Computed values

Nb₂MoCo (#123) by r2SCAN+rVV10 (remark: doubtful: it includes the strain energy of another functional's geometry) → E_form -0.1 eV/atom
Na₃InP₂ (#72) by GGA-PBEsol → E_form -0.3 eV/atom
ScHfSb (#129) by PET-OMat-S (machine-learned potential) → E_form -0.6 eV/atom
tetragonal zircon bismuth vanadate by vdW-DF2 (remark: doubtful: it includes the strain energy of another functional's geometry) → E_form -2.3 eV/atom
ordered Cd₀.₇₅Zn₀.₂₅Te (#156) by LDA → E_form -0.4 eV/atom
ordered Zr₀.₇₅Ti₀.₂₅S₂ (#166) by PET-OMAD-S (machine-learned potential) → E_form -1.5 eV/atom
ordered Ba₁.₅Sr₀.₅CdS₃ (#8) by optB86b-vdW (remark: doubtful: it includes the strain energy of another functional's geometry) → E_form -1.7 eV/atom
2H β-CuCNS by PET-OMat-S (machine-learned potential) → E_form 0.1 eV/atom
ordered Cd₀.₅Zn₀.₅S (#8) by BEEF-vdW → E_form -0.8 eV/atom
Ba3SrAg4Se6 (Cm) by LDA (remark: doubtful: it includes the strain energy of another functional's geometry) → E_form -1.2 eV/atom
Hf₄ZnGeC₂ (#187) by GGA-PBEsol → E_form -0.7 eV/atom
ordered In₀.₅Al₀.₂₅Ga₀.₂₅S (#5) by r²SCAN → E_form -0.8 eV/atom